Calculated properties

PBE+D3(BJ) predicts that a nanosheet of TiS2 (titanium disulphide) (two layers, parallel, S over Ti) has a unit-cell edge length a of 3.362 Å, an average distance from each atom to its closest neighbor of 2.412 Å, a thickness excluding van der Waals radii of 8.685 Å and a vertical separation of the two layer centers of 5.816 Å. PBE+D3(BJ) predicts that a nanosheet of TiTe2 (titanium(IV) telluride) (two layers, parallel, Te over Ti) has a unit-cell edge length a of 3.661 Å, an average distance from each atom to its closest neighbor of 2.752 Å, a thickness excluding van der Waals radii of 10.30 Å and a vertical separation of the two layer centers of 6.763 Å. rev-vdW-DF2 predicts that a nanosheet of WO2 (tungsten(IV) oxide) (two layers, parallel, O over a hollow) has a unit-cell edge length a of 2.831 Å, an average distance from each atom to its closest neighbor of 2.051 Å, a thickness excluding van der Waals radii of 7.510 Å and a vertical separation of the two layer centers of 5.032 Å. PBE+D3(BJ) gives a nanosheet of In2SeS (two layers, parallel, Se over a hollow) a unit-cell edge length a of 3.952 Å, an average distance from each atom to its closest neighbor of 2.599 Å, a thickness excluding van der Waals radii of 13.47 Å and a vertical separation of the two layer centers of 8.189 Å. DFT (PBEsol) predicts that GaAlP2 (gallium aluminum phosphide) [Pmc21] has a unit-cell edge length a of 3.850 Å, a lattice constant b of 6.660 Å, a c-axis length of 6.332 Å, a mass density of 3.245 g/cm^3, an average distance from each atom to its closest neighbor of 2.358 Å and an average distance between Ga and its 4 nearest neighbours of 2.360 Å. DFT (PBEsol) predicts that AlGaNAs [P3m1] has a unit-cell edge length a of 3.564 Å, a c-axis length of 5.981 Å, a mass density of 4.686 g/cm^3, an average distance from each atom to its closest neighbor of 2.059 Å and a nearest-neighbor distance averaged over Al atoms of 1.881 Å. DFT (PBE) gives AgCu2In intermetallic [P4/mmm] a unit-cell edge length a of 4.152 Å, a c-axis length of 3.693 Å, a mass density of 9.121 g/cm^3, an average distance from each atom to its closest neighbor of 2.779 Å and an average distance between Cu and its 12 nearest neighbours of 2.831 Å. DFT (PBEsol) predicts that SiGeO4 [F-43m] has a unit-cell edge length a of 7.684 Å, a mass density of 2.412 g/cm^3, an average distance from each atom to its closest neighbor of 1.628 Å and an average distance between Ge and its 4 nearest neighbours of 1.716 Å. rev-vdW-DF2 gives a nanosheet of C (carbon) (two layers, parallel, C over a hollow) a unit-cell edge length a of 2.465 Å, an average distance from each atom to its closest neighbor of 1.423 Å, a thickness excluding van der Waals radii of 3.366 Å and a vertical separation of the two layer centers of 3.365 Å. DFT (PBE) predicts that NbMoAs2 (niobium molybdenum arsenide) [P21/m] has a unit-cell edge length a of 6.124 Å, a lattice constant b of 3.456 Å, a c-axis length of 6.529 Å, a mass density of 8.140 g/cm^3, an average distance from each atom to its closest neighbor of 2.555 Å and a conventional-cell β of 90.67 °. DFT (PBE) predicts that Ru2IrCo intermetallic [I4/mmm] has a unit-cell edge length a of 3.723 Å, a c-axis length of 7.608 Å, a mass density of 14.28 g/cm^3, an average distance from each atom to its closest neighbor of 2.632 Å and an average distance between Co and its 12 nearest neighbours of 2.652 Å. DFT (r2SCAN) predicts that PdAuSn8 intermetallic [C222] has a unit-cell edge length a of 6.498 Å, a lattice constant b of 11.69 Å, a c-axis length of 6.535 Å, a mass density of 8.385 g/cm^3, an average distance from each atom to its closest neighbor of 2.816 Å and an average distance between Sn and its 4 nearest neighbours of 2.958 Å. PBE+D3(BJ) gives a nanosheet of InGaS2 (indium gallium sulfide) (two layers, turned 180°, S over S) a unit-cell edge length a of 3.725 Å, an average distance from each atom to its closest neighbor of 2.445 Å, a thickness excluding van der Waals radii of 13.53 Å and a vertical separation of the two layer centers of 8.587 Å. PBE+D3(BJ) gives a sheet of SnS2 (two layers, parallel, S over a deeper S) a unit-cell edge length a of 3.667 Å, an average distance from each atom to its closest neighbor of 2.584 Å, a thickness excluding van der Waals radii of 8.790 Å and a vertical separation of the two layer centers of 5.825 Å. r²SCAN+D3(BJ) predicts that Mo2SSe2Te [Pm] has a unit-cell edge length a of 5.746 Å, a lattice constant b of 3.324 Å, a c-axis length of 13.19 Å, a mass density of 6.717 g/cm^3, an average distance from each atom to its closest neighbor of 2.519 Å and a conventional-cell β of 90.01 °. DFT (PBE) predicts that Ti2PBr [P-6m2] has a unit-cell edge length a of 3.368 Å, a c-axis length of 6.924 Å, a mass density of 5.044 g/cm^3, an average distance from each atom to its closest neighbor of 2.541 Å and an average distance between Br and its 6 nearest neighbours of 2.740 Å.